First-principles data

Crystal, Space group, System, Method, Result, lab value
InLaO6Te, No. 149, -, r2SCAN meta-GGA, electron density of states mass 0.52 m_e; effective density of conduction states at 300 K 9.5e+18 per cm³; distance to the next conduction band 1.72 eV; hole mass 4.8 m_e; hole density of states mass 12 m_e; effective density of valence states at 300 K 1.1e+21 per cm³, -
AgLa6Ru3, No. 11, 99Ru nuclear gamma resonance (NGR) spectrum, r2SCAN meta-GGA, mean isomer shift against Ru metal 0.33 mm/s, -
BrCs4FS, No. 11, -, r2SCAN+rVV10, hole mass (along b) 12 m_e; hole mass (along a) 27 m_e, -
NbO2F, Ima2, -, r2SCAN meta-GGA, density 3.99 g/cm³, "NbO2F (cubic, Pm-3m): density 4 g/cm³ (298 K)"
Ba2GaInO5, No. 36, -, r2SCAN meta-GGA, field gradient Vzz (In) 6.34 ×10²¹ V/m²; field gradient's asymmetry (In) 0.27; quadrupole coupling size (In) 118 MHz; highest NQR line (In) 19.6 MHz; field gradient Vzz (Ga) -5.82 ×10²¹ V/m²; field gradient's asymmetry (Ga) 0.98, -
CaGaGe2Rh, No. 119, -, r2SCAN meta-GGA, field gradient Vzz (Ca) -0.03 ×10²¹ V/m²; field gradient Vzz (Rh) 1.09 ×10²¹ V/m²; field gradient's asymmetry (Rh) 0.00; field gradient Vzz (Ga) -0.88 ×10²¹ V/m²; field gradient's asymmetry (Ga) 0.00; quadrupole coupling size (Ga) 3.64 MHz, -
CaPtSbO6, P-31c, -, r2SCAN meta-GGA, mean Bader basin volume (Ca) 12.2 Å³; mean Bader basin volume (Pt) 12.0 Å³; mean Bader basin volume (Sb) 9.3 Å³; mean Bader basin volume (O) 14.1 Å³, -
Bi2TaTi4, No. 140, -, r2SCAN meta-GGA, mean Bader charge (Ti) 0.99 e; mean Bader charge (Ta) -1.56 e; mean Bader charge (Bi) -1.19 e, -
BaGa2Bi2, I4/mmm, -, r2SCAN+rVV10, interband ε2 (3 eV) 19; interband ε2 (5 eV) 5.8, -
S4SiTlY, No. 11, -, r2SCAN+rVV10, "band centre from the valence band top (filled shells, S 3p) -2.08 eV", -
Co6TaW, No. 187, -, r2SCAN meta-GGA, calculated band gap 0.00 eV, -
ScPtAl4, Cmcm, -, r2SCAN meta-GGA, resistivity times mean free path along worst axis 46.2 ×10⁻¹⁶ Ω m², -
NiRhTa2, No. 99, -, r2SCAN meta-GGA, field gradient Vzz (Ni) -3.75 ×10²¹ V/m²; field gradient's asymmetry (Ni) 0.00; quadrupole coupling size (Ni) 14.7 MHz; highest NQR line (Ni) 7.34 MHz; field gradient Vzz (Rh) -11.9 ×10²¹ V/m²; field gradient's asymmetry (Rh) 0.00, -
Al9Sc2Ti, No. 123, -, r2SCAN meta-GGA, states at the Fermi level per eV per atom of its element (Sc 3d) 0.40; states at the Fermi level per eV per atom of its element (Ti 3d) 0.93; states at the Fermi level per eV per atom of its element (Al 3p) 0.14, -
CeN8Na4Np3, No. 166, -, HSE06 hybrid DFT, calculated band gap 0.87 eV, -
CaIr4La5, No. 12, -, r2SCAN meta-GGA, volume 26.7 Å³ per atom, -
RhRu3Si4Yb2, No. 115, -, r2SCAN meta-GGA, mean Bader charge (Yb) 1.55 e; mean Bader charge (Ru) -1.08 e; mean Bader charge (Rh) -1.13 e; mean Bader charge (Si) 0.32 e, -
Ge4IrLa2Rh3, No. 115, -, r2SCAN meta-GGA, shear modulus 51.9 GPa; Young's modulus 139 GPa; Poisson ratio 0.34; density 9.54 g/cm³; hydrostatic bulk modulus 145 GPa; universal anisotropy index 0.11, -
Nb3SeI6Br, P3m1, -, r2SCAN+rVV10, nearest neighbours (Nb–Se) 2.53 Å; nearest neighbours (Nb–I) 2.74 Å; nearest neighbours (Nb–Br) 2.93 Å, -
CaF8LiW, No. 82, -, r2SCAN with spin–orbit coupling, spin magnetisation 0.09 T, -
Zr4NiGe, P4/mcc, -, r2SCAN meta-GGA, "electrons per atom (filled shells, Zr 4d) 3.1; band centre from the Fermi level (filled shells, Zr 4d) -1.47 eV; electrons per atom (filled shells, Ni 3d) 8.8; band centre from the Fermi level (filled shells, Ni 3d) -2.35 eV; electrons per atom (filled shells, Ge 4s) 1.3; band centre from the Fermi level (filled shells, Ge 4s) -8.86 eV", -
Rh3Sc2Ti, No. 65, -, r2SCAN meta-GGA, states at the Fermi level per eV per atom of its element (Sc 3d) 0.42; states at the Fermi level per eV per atom of its element (Ti 3d) 1.23; states at the Fermi level per eV per atom of its element (Rh 4d) 0.57, -
Ca3Pb2SrTe6, No. 12, -, r2SCAN+rVV10, field gradient Vzz (Sr) -0.42 ×10²¹ V/m²; field gradient's asymmetry (Sr) 0.32; quadrupole coupling size (Sr) 3.07 MHz; highest NQR line (Sr) 0.507 MHz; field gradient Vzz (Pb) 0.92 ×10²¹ V/m²; field gradient's asymmetry (Pb) 0.22, -
LiO12P3SnTi, No. 161, -, r2SCAN meta-GGA, mean Bader basin volume (Li) 3.8 Å³; mean Bader basin volume (Ti) 6.9 Å³; mean Bader basin volume (Sn) 9.2 Å³; mean Bader basin volume (P) 2.8 Å³; mean Bader basin volume (O) 16.2 Å³, -